DFT results

crystal, system, functional, remark, result
amorphous SiO₂ with 4.1 OH per 100 Å² of surface, "reaction O-H* + RuO4 → O-RuO3(OH)* at a full inhibitor layer of butanoic acid (bound by nPrCOOH + OH* → C4H7O2* + H2O; 3.4 per nm²), less one molecule per cell,, 1.45 nm² slab cell, gas phase at 10 Pa", transition-state theory on HSE06-D3(BJ)//r2SCAN+rVV10, "not checked against measurements; its electronic state is in doubt; one patch of a glass that a learned potential made; the product can fall back, so it assumes a further step that takes 1 s; the slab has a lower form; with estimated vibrations", "log10(r_net / s⁻¹) per site at 150 °C, competing reactions neglected -21.9; log10(r_net / s⁻¹) per site at 250 °C, competing reactions neglected -20.0; log10(r_net / s⁻¹) per site at 350 °C, competing reactions neglected -18.7"
a-Si₃N₄ with 4.3 NH₂/nm² and 4.3 NH/nm², "reaction N-H* + Hf(NMe2)4 → N-Hf(NMe2)3* + HNMe2 (Hf(NMe2)4 = tetrakis(dimethylamido)hafnium) at a full inhibitor layer of trichloro(propyl)silane (bound by Si(nPr)Cl3 + H* → SiC3H7Cl2* + HCl; 2.6 per nm²), 1.16 nm² slab cell, gas phase at 10 Pa", transition-state theory on HSE06-D3(BJ)//r2SCAN+rVV10, not checked against measurements; an unconfirmed saddle; its edge-sharing tetrahedra may be unusually reactive; one patch of a glass that a learned potential made; the separated products may be too high; the slab has a lower form; with estimated vibrations, "log10(r_net / s⁻¹) per site at 150 °C, competing reactions neglected -28.2; log10(r_net / s⁻¹) per site at 250 °C, competing reactions neglected -24.1; log10(r_net / s⁻¹) per site at 350 °C, competing reactions neglected -21.3"
bare Ru(0001) surface, "reaction SiMe2(C2H4CF3)(NMe2) → C7H15F3NSi* + H* (by C-H scission; SiMe2(C2H4CF3)(NMe2) = (dimethylamino)dimethyl(3,3,3-trifluoropropyl)silane), 1.01 nm² slab cell, gas phase at 10 Pa", transition-state theory on optB88-vdW//r2SCAN+rVV10, r2SCAN+rVV10 missed its lab check on sticking probabilities; assumes that the H is carried off; crowded by its periodic images, "log10(r_net / s⁻¹) per site at 150 °C, competing reactions neglected 4.3; log10(r_net / s⁻¹) per site at 250 °C, competing reactions neglected 4.2; log10(r_net / s⁻¹) per site at 350 °C, competing reactions neglected 4.0; log10(r_net / s⁻¹) per site at 450 °C, competing reactions neglected 3.4"
bare W(110), "reaction [C5H7O2]* + MoCl5 → Cl* + [C5H7O2]MoCl4* at a full inhibitor layer of acetylacetone (enol) (bound by Hacac → C5H7O2* + ½ H2; 2.7 per nm²), 1.48 nm² cell, gas at 10 Pa", transition-state theory on r2SCAN+rVV10, "not checked against measurements; a lower path may exist; from a constrained structure, not a true saddle; other bonds change too; the product can fall back, so it assumes a further step that takes 1 s; the top may be a constrained point on the way into the layer; with estimated vibrations", "log10(r_net / s⁻¹) per site at 250 °C, competing reactions neglected 3.2; log10(r_net / s⁻¹) per site at 400 °C, competing reactions neglected 0.3; log10(r_net / s⁻¹) per site at 550 °C, competing reactions neglected -2.2"